Computed values

According to r2SCAN+rVV10, AuO2 (P42/mnm) has a V/N of 12 Å³/atom.